amorphous SiO2 surface with 4.1 OH groups per nm², band of the antisymmetric Si-C stretch of CH3 bonded to Si (mixed with the skeletal bend at Si bonded to two C, Cl and O; one mode per cell) at the reacting site after the step O-H* + SiMe3Cl → O-SiMe2Cl* + CH4, 1.5 nm² cell | PBEsol (remark: one small patch, and a learned potential made the glass; the product may have lower forms) | average bond length for the stretching mode 1.848 angstrom